Computed values

H2S on the AlN(0001) surface with 3/4 ML NH2 and 1/4 ML NH3 on the top Al atoms, adsorbed without dissociation, 1.00/nm² by RPA+rSE@PBEsol//r2SCAN+rVV10 (remark: not checked against measurements; the slab has an unscreened polarization field) => adsorption energy (negative if bound) -0.21 eV
SiH4 on 1 ML CH3-capped Si(111) (one CH3 atop each top Si), adsorbed without dissociation, 0.87/nm² by RPBE-D3//r2SCAN+rVV10 (remark: not checked against measurements) => adsorption energy (negative if bound) -0.15 eV
tBuCOOH adsorbed on bare monoclinic WO3(001), adsorbed without dissociation, 0.92/nm² by rev-vdW-DF2//r2SCAN+rVV10 => adsorption energy (negative if bound) -1.29 eV
adsorbed CH3NCH2 on Al-terminated Al3Ta(110) by RPBE//rev-vdW-DF2 (remark: the same calculation in rev-vdW-DF2 missed its lab check) => adsorption energy (negative if bound) -0.66 eV, formation energy (against CH4(g), NH3(g) and H2(g)) 2.66 eV
adsorbed HCl on α-quartz SiO2(0001) carrying 9.7 F per square nanometre, adsorbed without dissociation, 0.70/nm² by RPBE-D3//r2SCAN+rVV10 (remark: not checked against measurements) => adsorption energy (negative if bound) -0.16 eV
HCl adsorbed on Al-terminated Al3Ti(110) by rev-vdW-DF2 (remark: this method missed its lab check) => adsorption energy (negative if bound) -0.25 eV
adsorption structure of HBr on bare, non-hydroxylated m-ZrO2(-111), adsorbed without dissociation, 0.75/nm² by RPA@PBEsol//r2SCAN+rVV10 (remark: not checked against measurements; at best metastable, as a reacted form is lower in r2SCAN+rVV10) => adsorption energy (negative if bound) -0.38 eV
adsorbed SiH2F2 on Si-terminated TaSi2(10-12) by RPBE//rev-vdW-DF2 (remark: the same calculation in rev-vdW-DF2 missed its lab check) => adsorption energy (negative if bound) -0.13 eV, formation energy (against HF(g), SiH4(g) and H2(g)) -2.34 eV
MeCpH adsorbed on hydroxylated α-Al2O3(0001), with 15.3 bridging OH per nm², coverage 0.73 per nm², intact by RPBE-D3//r2SCAN+rVV10 (remark: not checked against measurements) => adsorption energy (negative if bound) -0.70 eV
hydroxylated anatase TiO2(001) (4.7 terminal OH per nm²) with adsorbed N2H4, adsorbed without dissociation, 0.78/nm² by rev-vdW-DF2//r2SCAN+rVV10 (remark: not checked against measurements; the real surface's reconstruction is left out) => adsorption energy (negative if bound) -0.96 eV
SiF2(ads) on Si-terminated MoSi2(112), tetragonal phase by RPBE//rev-vdW-DF2 (remark: the same calculation in rev-vdW-DF2 missed its lab check) => adsorption energy (negative if bound) -1.33 eV, formation energy (against HF(g), SiH4(g) and H2(g)) -2.22 eV
MeSH adsorbed on bare cubic TaN(100), distorted, adsorbed without dissociation, 0.65/nm² by r2SCAN+rVV10 (remark: this method missed its lab check; the thin slab distorts; the surface is metastable, as it has a lower form) => adsorption energy (negative if bound) -1.11 eV
SiH2I2 on unpassivated InP(110), adsorbed without dissociation, 0.68/nm² by RPBE-D3//r2SCAN+rVV10 (remark: the same calculation in r2SCAN+rVV10 missed its lab check; at best metastable, as a reacted form is lower in r2SCAN+rVV10) => adsorption energy (negative if bound) -0.79 eV
WF6 adsorbed on bare rutile SnO2(110), coverage 0.78 per nm², intact by HSE06-D3//r2SCAN+rVV10 (remark: not checked against measurements; partly dissociated, with a bond stretched by over 18%; depends on the slab's thickness) => adsorption energy (negative if bound) -1.55 eV
tricarbonyl(2,3-dimethylbutadiene)ruthenium adsorbed on bare α-MoO3(010), adsorbed without dissociation, 0.77/nm² by rev-vdW-DF2//r2SCAN+rVV10 (remark: not checked against measurements; the gap nearly closes, so it's sensitive to the cell and method) => adsorption energy (negative if bound) -0.50 eV
WF6 adsorption complex on clean Pt(111), adsorbed without dissociation, 0.94/nm² by rev-vdW-DF2 (remark: the same calculation in r2SCAN+rVV10 missed its lab check) => adsorption energy (negative if bound) -0.27 eV
CH3NCH2 adsorbed on the (010) surface of NiSi with mixed Ni/Si termination (lattice parameters b < a < c) by r2SCAN+rVV10//rev-vdW-DF2 (remark: the same calculation in rev-vdW-DF2 missed its lab check) => adsorption energy (negative if bound) -2.83 eV, formation energy (against CH4(g), NH3(g) and H2(g)) 0.66 eV
AlMe3 adsorbed on 4H-SiC(0001), with one H on each top Si atom, adsorbed without dissociation, 1.02/nm² by r2SCAN+rVV10 (remark: not checked against measurements; counts from the monomer, though the vapour can be largely dimers) => adsorption energy (negative if bound) -0.37 eV
AlH2(N(CH3)2) on the Al/Ir-terminated IrAl(110) surface by RPBE//rev-vdW-DF2 (remark: the same calculation in rev-vdW-DF2 missed its lab check; a bond is so stretched that an adsorbate may be little more than its pieces) => adsorption energy (negative if bound) -3.04 eV, formation energy (against Al(s), CH4(g), NH3(g) and H2(g)) -0.28 eV
Ti(OiPr)4 adsorbed on bare Mo(110), adsorbed without dissociation, 0.65/nm² by r2SCAN+rVV10 (remark: this method missed its lab check) => adsorption energy (negative if bound) -3.67 eV
Al(CH3CH(CH2)CH3)2(Me-amd) adsorbed on Al-terminated RuAl(100), Me-amd: N,N'-dimethylacetamidinate by r2SCAN+rVV10//rev-vdW-DF2 (remark: the same calculation in rev-vdW-DF2 missed its lab check) => adsorption energy (negative if bound) -1.94 eV, formation energy (against Al(s), CH4(g), NH3(g) and H2(g)) 7.71 eV
EtI adsorbed on TiN(111), with a full layer of O in the places of the next N, and H on one O in three, adsorbed without dissociation, 1.08/nm² by vdW-DF2 (remark: not checked against measurements; an idealized termination) => adsorption energy (negative if bound) -0.51 eV
EtSH adsorbed on amorphous HfO2 with 6.7 F per nm², adsorbed without dissociation, 0.84/nm² by HSE06-D3//r2SCAN+rVV10 (remark: not checked against measurements; one small patch, and a learned potential made the glass; the surface is metastable, as it has a lower form) => adsorption energy (negative if bound) -1.21 eV
SiF4 on Si/Ir(211) at an Si precoverage of 16.4 atoms/nm², simulation cell of 1.09 nm² in the surface plane by rev-vdW-DF2 (remark: this method missed its lab check on clean surfaces; the surface itself rearranges; the layer rearranges into a lower form than its reference; the layer is metastable) => adsorption energy (negative if bound) -0.50 eV, change in adsorption energy from the clean surface (positive if weaker) -0.26 eV